Calculated properties

[HSE06 on r²SCAN geometries] In-Ga-Zn oxide (amorphous, 3:1:2 metal atomic ratio), O atom (bonded to 2 In, 1 Ga and 1 Zn at 1.90 to 2.22 Å), defect-free, melt-quenched sample 1 (remark: such values missed their lab check; a learned potential made the glass): ¹⁷O QCC (C_Q) = 1.85 MHz
[r²SCAN with semicore states] melt-quenched amorphous InGaZnO4 (quench rate 270 K/ps), O atom (bonded to 3 In and 1 Zn at 2.03 to 2.30 Å), defect-free, melt-quenched sample 3 (remark: such values missed their lab check; a learned potential made the glass): ¹⁷O QCC (C_Q) = -1.57 MHz
[LAK on r²SCAN geometries] amorphous Ga2O3, O atom (bonded to 3 Ga at 1.85 to 1.92 Å) (the lower in coupling of 2 such), defect-free, quenched sample 2 (remark: such values missed their lab check; a learned potential made the glass): ¹⁷O QCC (C_Q) = 5.28 MHz
[LAK on r²SCAN geometries] amorphous oxide of In and Ga in the atomic ratio 1:5, O atom (bonded to 3 Ga; 2.56 Å from the defect) at an O vacancy holding two H (charge 0; as two H on metals; the missing O was bonded to 1 In and 3 Ga; nearest metals Ga at 2.1 Å, Ga at 2.1 Å, In at 2.3 Å, Ga at 2.8 Å and In at 3.5 Å) (remark: such values missed their lab check; a learned potential made the glass): ¹⁷O QCC (C_Q) = 5.95 MHz
[HSE06 on r²SCAN geometries] amorphous oxide of In and Zn in the atomic ratio 1:3, O atom (bonded to 2 In and 2 Zn; 2.65 Å from the defect) at interstitial H (charge -1; as H on metal; nearest metals Zn at 1.6 Å, Zn at 1.9 Å, In at 2.9 Å, Zn at 3.0 Å and Zn at 3.0 Å) (remark: such values missed their lab check; a learned potential made the glass; usually not the lowest form at this charge): ¹⁷O QCC (C_Q) = 2.93 MHz
[DFT-r2SCAN] In-Ga-Zn oxide (amorphous, 4:2:3 metal atomic ratio), O atom (bonded to 2 Ga and 2 Zn at 1.94 to 2.05 Å), defect-free, melt-quenched sample 1 (remark: such values missed their lab check; a learned potential made the glass): ¹⁷O QCC (C_Q) = -1.88 MHz, asymmetry parameter of the nuclear quadrupole interaction = 0.69
[DFT-r2SCAN] In-Ga-Zn oxide (amorphous, 1:3:6 metal atomic ratio), O atom (neighbours Ga at 1.88 Å (which has 5 O), Zn at 2.00 Å (4 O), In at 2.11 Å (5 O); 2.81 Å from the defect) at interstitial H (charge -1; as H on metal; nearest metals Zn at 1.7 Å, In at 1.9 Å, Zn at 2.8 Å, Zn at 2.9 Å and Zn at 3.2 Å) (remark: such values missed their lab check; a learned potential made the glass; usually not the lowest form at this charge; the sign means little, as η is near 1): ¹⁷O QCC (C_Q) = 4.03 MHz, asymmetry parameter of the nuclear quadrupole interaction = 0.96
[HSE06 on r²SCAN geometries] amorphous oxide of In and Ga in the atomic ratio 2:1, O atom (bonded to 3 In; 3.04 Å from the defect) at an O vacancy (charge 0; the missing O was bonded to 4 In; nearest metals In at 1.9 Å, In at 2.1 Å, In at 2.2 Å, In at 2.6 Å and In at 3.6 Å) (remark: such values missed their lab check; a learned potential made the glass; it may ionize in a larger cell): ¹⁷O QCC (C_Q) = 5.65 MHz
[r²SCAN with semicore states] In-Ga-Zn oxide (amorphous, 2:1:2 metal atomic ratio), O atom (bonded to 2 Ga and 1 Zn at 1.82 to 1.99 Å), defect-free, melt-quenched sample 1 (remark: such values missed their lab check; a learned potential made the glass): ¹⁷O QCC (C_Q) = 4.39 MHz
[LAK on r²SCAN geometries] amorphous oxide of In and Zn in the atomic ratio 1:1, O atom (bonded to 2 In and 1 Zn; 3.99 Å from the defect) at an O vacancy (charge +2; the missing O was bonded to 2 In and 1 Zn; nearest metals In at 2.0 Å, In at 2.1 Å, Zn at 2.8 Å, Zn at 3.3 Å and Zn at 3.5 Å) (remark: such values missed their lab check; a learned potential made the glass): ¹⁷O QCC (C_Q) = 4.76 MHz
[DFT-r2SCAN] In-Ga-Zn oxide (amorphous, 1:2:1 metal atomic ratio), O atom (bonded to 2 In and 1 Ga; 3.34 Å from the defect) at interstitial H (charge -1; as a hydroxyl; nearest metals Ga at 2.4 Å, In at 2.5 Å, Ga at 3.0 Å, In at 3.3 Å and Ga at 3.3 Å) (remark: such values missed their lab check; a learned potential made the glass; metals trap two of the electrons, and in HSE06 such forms are almost never as stable as charge +1; includes a lasting rearrangement of the glass; the sign means little, as η is near 1): ¹⁷O QCC (C_Q) = -2.88 MHz, asymmetry parameter of the nuclear quadrupole interaction = 1
[LAK on r²SCAN geometries] In-Ga-Zn oxide (amorphous, 3:1:1 metal atomic ratio), O atom (bonded to 3 In and 1 Zn at 1.99 to 2.35 Å), defect-free, melt-quenched sample 2 (remark: such values missed their lab check; a learned potential made the glass): ¹⁷O QCC (C_Q) = 3.24 MHz
[LAK on r²SCAN geometries] In-Ga-Zn oxide (amorphous, 5:1:6 metal atomic ratio), O atom (bonded to 2 In and 1 Zn; 3.42 Å from the defect) at interstitial H (charge +1; as a hydroxyl; nearest metals Zn at 2.6 Å, Zn at 2.6 Å, In at 2.6 Å, Zn at 2.8 Å and Zn at 2.8 Å) (remark: such values missed their lab check; a learned potential made the glass; includes a lasting rearrangement of the glass): ¹⁷O QCC (C_Q) = 4.62 MHz
[DFT-r2SCAN] amorphous In-Ga-Zn oxide (In:Ga:Zn = 1:1:4), O atom (bonded to 1 Ga and 3 Zn; 2.81 Å from the defect) at interstitial H (charge -1; as a hydroxyl; nearest metals Ga at 2.4 Å, Zn at 2.5 Å, Zn at 2.6 Å, Ga at 2.8 Å and Ga at 3.0 Å) (remark: such values missed their lab check; a learned potential made the glass; it may ionize in a larger cell; metals trap two of the electrons, and in HSE06 such forms are almost never as stable as charge +1): ¹⁷O QCC (C_Q) = 2.35 MHz, asymmetry parameter of the nuclear quadrupole interaction = 0.79
[LAK on r²SCAN geometries] amorphous Ga-Zn oxide (Ga:Zn = 5:1), O atom (neighbours Ga at 1.82 Å (which has 5 O), Zn at 1.89 Å (4 O), Zn at 1.99 Å (3 O); 2.48 Å from the defect) at an O vacancy (charge 0; the missing O was bonded to 2 Ga and 2 Zn; nearest metals Zn at 1.6 Å, Ga at 1.6 Å, Zn at 2.2 Å, Ga at 2.3 Å and Ga at 3.2 Å) (remark: such values missed their lab check; a learned potential made the glass): ¹⁷O QCC (C_Q) = -4.69 MHz, asymmetry parameter of the nuclear quadrupole interaction = 0.84
[DFT-r2SCAN] amorphous oxide of In and Ga in the atomic ratio 1:1, O atom (bonded to 1 In and 2 Ga; 2.35 Å from the defect) at an O vacancy holding two H (charge 0; as two H on metals; the missing O was bonded to 1 In and 2 Ga; nearest metals Ga at 1.9 Å, Ga at 2.0 Å, In at 2.2 Å, In at 3.5 Å and Ga at 3.7 Å) (remark: such values missed their lab check; a learned potential made the glass): ¹⁷O QCC (C_Q) = 6.15 MHz, asymmetry parameter of the nuclear quadrupole interaction = 0.26
[DFT-r2SCAN] In-Ga-Zn oxide (amorphous, 1:1:2 metal atomic ratio), O atom (bonded to 1 Ga and 2 Zn; 2.77 Å from the defect) at an O vacancy (charge 0; the missing O was bonded to 1 In and 3 Zn; nearest metals In at 1.6 Å, Zn at 1.8 Å, Zn at 2.3 Å, Zn at 2.4 Å and Ga at 3.6 Å) (remark: such values missed their lab check; a learned potential made the glass): ¹⁷O QCC (C_Q) = 5.38 MHz, asymmetry parameter of the nuclear quadrupole interaction = 0.40
[DFT-r2SCAN] amorphous oxide of In and Zn in the atomic ratio 2:1, O atom (bonded to 4 In; 2.71 Å from the defect) at an O vacancy holding one H (charge +1; as H on metal; the missing O was bonded to 4 In; nearest metals In at 2.1 Å, In at 2.2 Å, In at 2.6 Å, In at 3.0 Å and In at 3.5 Å) (remark: such values missed their lab check; a learned potential made the glass): ¹⁷O QCC (C_Q) = -2.18 MHz, asymmetry parameter of the nuclear quadrupole interaction = 0.26
[HSE06 on r²SCAN geometries] In-Ga-Zn oxide (amorphous, 2:2:1 metal atomic ratio), O atom (bonded to 3 In and 1 Ga at 1.93 to 2.30 Å), defect-free, melt-quenched sample 1 (remark: such values missed their lab check; a learned potential made the glass): ¹⁷O QCC (C_Q) = -3.33 MHz
[r²SCAN with semicore states] amorphous In-Zn oxide (In:Zn = 5:1), O atom (bonded to 3 In at 2.06 to 2.15 Å), defect-free, quenched sample 1 (remark: such values missed their lab check; a learned potential made the glass): ¹⁷O QCC (C_Q) = 3.70 MHz
[LAK on r²SCAN geometries] amorphous In-Ga-Zn oxide (In:Ga:Zn = 3:2:1), O atom (bonded to 3 In; 2.86 Å from the defect) at an O vacancy (charge +2; the missing O was bonded to 2 In and 1 Ga; nearest metals In at 2.2 Å, Ga at 2.3 Å, In at 2.6 Å, In at 3.0 Å and Ga at 3.4 Å) (remark: such values missed their lab check; a learned potential made the glass): ¹⁷O QCC (C_Q) = 4.86 MHz
[DFT-r2SCAN] amorphous oxide of Ga and Zn in the atomic ratio 2:1, O atom (bonded to 2 Ga and 1 Zn at 1.83 to 1.94 Å), defect-free, melt-quenched sample 2 (remark: such values missed their lab check; a learned potential made the glass): ¹⁷O QCC (C_Q) = 2.95 MHz, asymmetry parameter of the nuclear quadrupole interaction = 0.17
[LAK on r²SCAN geometries] amorphous In-Ga-Zn oxide (In:Ga:Zn = 5:1:3), O atom (bonded to 4 In; to 3 In without the defect; 3.96 Å from the defect) at an O vacancy (charge +2; the missing O was bonded to 2 In and 1 Zn; nearest metals Zn at 2.2 Å, In at 2.3 Å, In at 2.7 Å, Zn at 3.2 Å and In at 3.3 Å) (remark: such values missed their lab check; a learned potential made the glass): ¹⁷O QCC (C_Q) = 1.74 MHz
[DFT-r2SCAN] In-Ga-Zn oxide (amorphous, 1:4:1 metal atomic ratio), O atom (bonded to 1 In and 2 Ga at 1.86 to 2.11 Å) (the lower in coupling of 2 such), defect-free, melt-quenched sample 1 (remark: such values missed their lab check; a learned potential made the glass): ¹⁷O QCC (C_Q) = 3.84 MHz, asymmetry parameter of the nuclear quadrupole interaction = 0.11